DFT results

HSE06 predicts that InIr$_{2}$Ti in #123 has a density of states within about 0.4 eV of the Fermi level of 0.276 states/eV per atom.
EV93 predicts that an As$_{O}$ center (site 2 of 3) in zinkosite (ZnSO$_{4}$) (6.25% As) has a net spin moment of the cell of 1.002 μB and a largest spin moment on one atom of 0.418 μB.
SevenNet-l3i5+D3(BJ) (machine-learned potential) gives AcSbOSe$_{2}$ in #129 a formation energy of -1.68 eV/atom.
r2SCAN+D3(BJ) predicts that the (110) surface of Ca3In3Sn2 in Cmcm (8.7 Å film) has a work function of 3.93 eV.
PBEsol gives a (001) film of HfTaSi (about 7 Å thick (on the ordered crystal's own axes), with Zr for the outermost Hf) a density of states within about 0.2 eV of the Fermi level of 0.702 states/eV per atom.
SCAN+rVV10 gives Ga$_{2}$In$_{2}$PAs$_{3}$ in #6 a calculated widest gap near the Fermi level of 0.277 eV and a calculated gap between filled and empty levels of 0.277 eV.
PBEsol gives Zr substituting for Eu (site 3 of 3) in Eu2O3 in C2/m (1 in 12) a density of states within about 0.4 eV of the Fermi level of 1.943 states/eV per atom, a spin polarisation near the Fermi level of 100 %, a net spin moment of the cell of 67 μB and a largest spin moment on one atom of 6.112 μB.
HLE17 predicts that Pt$_{2}$NbS$_{3}$Te$_{3}$ in #8 has a density of states within about 0.4 eV of the Fermi level of 0.574 states/eV per atom.